Simulation summary

* Er(OH)2Cl (P21/m): DFT-HSE06 (remark: 4f levels left out) computed monolayer bandgap E_g 5.81 eV
* Cu2MgTiS4 (I-42m): r2SCAN with HSE06 band edges p-type doping limit above the VBM 0.21 eV, n-type pinning energy below the conduction band minimum 1.09 eV
* iron aluminum silicide Fe₅Al₂Si (No. 139), (001) facet, top layer 2 Al, then 2 Fe: DFT-r2SCAN WF 3.83 eV
* copper phosphide CuP₁₀ (No. 2), missing P atom, Wyckoff site 2i, x = 0.17, y = 0.13, z = 0.01: r2SCAN+rVV10 with HSE06 band edges acceptor ionization energy (0/−1) 0.43 eV, (0/−1) level's depth below the conduction band minimum 1.24 eV
* double perovskite Sr₂InTaO₆, N substitutional on O, Wyckoff 4e, x = 0.26, y = 0.71, z = 0.04: r2SCAN with HSE06 band edges emission bandwidth at 300 K for electron capture by a center of charge 0 0.68 eV
* CdZnTe2 (P-4m2), Te on Cd's site: r2SCAN+rVV10 with HSE06 band edges (−1/−2) level relative to the valence band maximum 1.41 eV, (−1/−2) level's depth below the conduction band minimum 0.41 eV
* olivine-type Mg₂SiSe₄, Si on the Mg site, Wyckoff site 4a, (x, y, z) = (0, 0, 0), atomic chemical potentials minimizing the defect formation energy: r2SCAN with HSE06 band edges formation energy at the VBM for charge state +2 -0.72 eV, formation energy at the VBM for charge state +1 0.23 eV, formation energy at the VBM for charge state 0 1.53 eV, formation energy at the VBM for charge state -1 4.86 eV, formation energy at the VBM for charge state -2 8.08 eV
* CaTe₂O₅ (100) (No. 14), top layer O, then Te, from the bulk band edges: DFT-r2SCAN valence band maximum below the vacuum level 7.04 eV
* ordered CuIn₀.₅Al₀.₅Se₂ (No. 82), missing Cu atom, direct coordinates 0 0.5 0.25, Wyckoff symbol 2c: DD-RSH-CAM acceptor ionization energy (0/−1) 0.08 eV, (0/−1) level's depth below the conduction band minimum 1.96 eV
* intermetallic Ca₃Rh (No. 63): r2SCAN+rVV10 minimum calcium–rhodium bond distance d_min 2.86 Å
* ordered In₀.₁₂₅Ga₀.₈₇₅As (No. 216), neutral missing As atom, 16e (0.13, 0.13, 0.13), As-rich environment: DFT-r2SCAN ΔE_f 2.92 eV
* zinc molybdenum oxide ZnMo₂O₇ (No. 4), H interstitial: r2SCAN with HSE06 band edges E_ZPL (hole capture, initial charge 0) 3.48 eV, lattice reorganization energy λ (h⁺ capture, initial q = 0) 0.77 eV, mean phonon energy of the q → q + 1 hole-capture transition with q = 0 92 meV, Huang–Rhys factor S (lower bound, hole capture, q = 0) 8.3, classical barrier for nonradiative hole capture in charge state 0 2.40 eV, luminescence band maximum for radiative capture of a hole by the defect with charge 0 2.71 eV
* strontium gallium aluminum sulfide SrGaAlS₄ (No. 125), missing S atom, at the chemical potential limit most favorable to the defect: r2SCAN with HSE06 band edges (remark: further charges may be stable) formation energy at the VBM for charge state +2 -1.34 eV, formation energy at the VBM for charge state +1 0.29 eV, formation energy at the VBM for charge state 0 1.78 eV
* rhombohedral BiI3 (R-3), Mg on Bi's site: r2SCAN+rVV10 with HSE06 band edges (remark: further charges may be stable) acceptor ionization energy (0/−1) 0.74 eV, (0/−1) level's depth below the conduction band minimum 2.34 eV
* SrIrTeO₆ (101̄1) (No. 149), top layer 2 O, then Ir, from the bulk band edges: DFT-HSE06 valence band maximum below the vacuum level 6.13 eV
* CuScSb₂S₅ (No. 36), Sc on the Sb site, site 4a: 0 0.35 0.78: r2SCAN+rVV10 with HSE06 band edges (0/−2) level relative to the valence band maximum 1.56 eV, (0/−2) level's depth below the conduction band minimum 0.02 eV
* 4H-SiC (No. 186), Bi substitutional on C, on the 2b lattice site, (x, y, z) = (1/3, 2/3, 0.44): r2SCAN with HSE06 band edges emission FWHM at 300 K for hole capture in charge state 0 0.31 eV
* Cu₂HgGeSeS₃ (No. 8), missing S atom, Wyckoff site 2a, (x, y, z) = (0.89, 0, 0.75), atomic chemical potentials minimizing the defect formation energy: r2SCAN with HSE06 band edges defect formation energy at mid-gap 0.79 eV
* Ra₂B₅O₉I (No. 34), I on the O site, direct coordinates 0.06 0.28 0.42, Wyckoff symbol 4c: r2SCAN with HSE06 band edges E_ZPL (hole capture, initial charge 0) 3.96 eV, lattice reorganization energy λ (h⁺ capture, initial q = 0) 1.82 eV, mean phonon energy of the q → q + 1 hole-capture transition with q = 0 73 meV, classical barrier for nonradiative hole capture in charge state 0 0.63 eV, luminescence band maximum for radiative capture of a hole by the defect with charge 0 2.14 eV, emission FWHM at 300 K for hole capture in charge state 0 0.91 eV
* orthorhombic Sb2Se3 (Pnma), (101) surface, ending in Se over Se: r2SCAN+rVV10 outward displacement of the outermost Se atoms relative to the slab centre -0.21 Å
* cesium lithium mercury telluride CsLiHgTe₂ (No. 119), Mg substitutional on Li, at the chemical potential limit most favorable to the defect: r2SCAN+rVV10 with HSE06 band edges defect formation energy at mid-gap 0.02 eV
* LiSi₂B (101) (No. 137), top layer Li, then 2 Si, from the bulk band edges: DFT-HSE06 valence band maximum below the vacuum level 4.15 eV
* calcium actinium silver telluride CaAcAgTe₃ (No. 11), Ca on the Ag site: r2SCAN+rVV10 with HSE06 band edges (+1/0) level relative to the valence band maximum 1.45 eV, donor ionization energy (+1/0) 0.03 eV
* cubic Sc2O3 (Ia-3), Mn on Sc's site, site 24d at 0.29 0 0.25: DFT-HSE06 emission FWHM at 300 K for hole capture in charge state -1 0.77 eV